Simulation summary

AMSET without the carriers' screening of phonons (r2SCAN's bands fitted to HSE06's, with spin-orbit coupling) gives HgZnTe₂ (No. 33) a hole mobility at 600 K (AMSET) of 20 cm²/(V s), an AMSET power factor S²σ at optimal hole doping at 600 K of 9.7 μW/(cm K²), a Seebeck coefficient calculated with AMSET at 600 K and a hole concentration of 10¹⁹ cm⁻³ of 362 μV/K, a ZT_max (p-type, T = 600 K, κph assumed) of 0.41, an AMSET hole mobility along the second-best axis at 600 K of 21 cm²/(V s) and an inverse hole lifetime due to polar phonons in the impurity-free crystal at 600 K of 138.7 per ps. AMSET without the carriers' screening of phonons (r2SCAN's bands fitted to HSE06's, with spin-orbit coupling) gives spinel CdIn2Se4 (Fd-3m) (temperature: 600, bands: hse06, carriers: holes, doping: 19) a hole mobility at 600 K (AMSET) of 4 cm²/(V s), an AMSET hole mobility along the second-best axis at 600 K of 4 cm²/(V s), a ratio of POP to total scattering rate for holes in the pristine crystal at T = 600 K of 93 %, an inverse hole lifetime due to polar phonons in the impurity-free crystal at 600 K of 261.6 per ps, a μh (p = 10¹⁹ cm⁻³, 600 K, AMSET) of 3 cm²/(V s) and an electrical conductivity σ computed with AMSET for 10¹⁹ cm⁻³ hole doping at 600 K of 5 S/cm.